First-principles data

According to r2SCAN+SOC, BaCdO$_{7}$P$_{2}$ (P$\bar{1}$) has a valence spin splitting of 0.00 meV, a valence spin splitting coefficient α of 0.00 eV Å, a conduction spin splitting of 0.00 meV and a conduction spin splitting coefficient α of 0.00 eV Å. According to DFT (r2SCAN), O$_{7}$PdS$_{2}$ (P2$_{1}$/c) has an electron effective mass of 34.00 electron masses. According to r2SCAN+U, the thallium bismuth manganese fluoride TlBiMnF$_{6}$ (P$\bar{3}$1c) has a mean spins with what they induce (Mn) of 5 μB. At the DFT (r2SCAN) level, Ni2CoSe4 (P-1) shows a resistivity times mean free path along worst axis of 50.4 ×10⁻¹⁶ Ω m². At the DFT (r2SCAN) level, intermetallic YGa$_{6}$Al (P4/mmm) shows an interband ε2 (3 eV) of 12 and an interband ε2 (5 eV) of 4.2. According to DFT (r2SCAN), BaCaCuGeSi2 (Fmmm) has a volume of 23 Å³ per atom. According to DFT (r2SCAN), the barium rhodium tin germanide BaRhSnGe (P4/nmm) has an interband ε2 (3 eV) of 8.3 and an interband ε2 (5 eV) of 5.8. At the DFT (r2SCAN) level, intermetallic Zr$_{6}$RuAl$_{2}$ (P$\bar{6}$2m) (remark: metallic, and in good metals electrons carry most of the heat) shows a bulk over shear modulus of 2.10, a longitudinal sound speed of 5.37 km/s, a transverse sound speed of 2.90 km/s, a mean sound speed of 3.24 km/s, a Debye temperature of 351 K and a minimum lattice thermal conductivity of 0.83 W/(m K). At the r2SCAN+U shifted to the HSE06 gap level, the magnesium nickel manganese oxide Mg$_{30}$NiMnO$_{32}$ (P4/mmm) shows a refractive index at 589 nm (across c) of 1.71 and a refractive index at 589 nm (along c) of 1.74. At the DFT (r2SCAN) level, Hf4Co4Ge7 (I4/mmm) shows a shear modulus of 104 GPa, a Young's modulus of 261 GPa, a Poisson ratio of 0.25, a density of 10.9 g/cm³, a hydrostatic bulk modulus of 174 GPa and a universal anisotropy index of 0.14. According to DFT (r2SCAN), Ni2RhZn3 (Cmmm) has a states at the Fermi level per eV per atom of its element (Ni 3d) of 0.34, a states at the Fermi level per eV per atom of its element (Rh 4d) of 0.27 and a states at the Fermi level per eV per atom of its element (Zn 3d) of 0.010. According to DFT (r2SCAN), intermetallic Y$_{2}$Au$_{3}$ZnAl$_{4}$ (P$\bar{4}$m2) has a states at the Fermi level per eV per atom of its element (Y 4d) of 0.76, a states at the Fermi level per eV per atom of its element (Au 5d) of 0.083, a states at the Fermi level per eV per atom of its element (Zn 3d) of 0.012 and a states at the Fermi level per eV per atom of its element (Al 3p) of 0.34. According to r2SCAN+rVV10, Cl$_{8}$H$_{2}$PtRb (P$\bar{1}$) has a formation energy of -0.9 eV per atom. At the DFT (r2SCAN) level, Y3Mg3RhPt2 (P-62m) shows an elastic constant (C11) of 122 GPa, an elastic constant (C12) of 69.6 GPa, an elastic constant (C13) of 75.3 GPa, an elastic constant (C33) of 119 GPa and an elastic constant (C44) of 37.6 GPa. At the r2SCAN+SOC level, K$_{3}$O$_{8}$Ta (I$\bar{4}$2m) shows a r2SCAN gap with the coupling of 3.94 eV. At the DFT (r2SCAN) level, intermetallic Y$_{2}$Pd$_{3}$Ag$_{2}$ (C2/m) shows an interband ε2 (0.5 eV) of 49, an interband ε2 (0.75 eV) of 41, an interband ε2 (1 eV) of 26, an interband ε2 (1.25 eV) of 18, an interband ε2 (1.5 eV) of 15 and an interband ε2 (2 eV) of 12.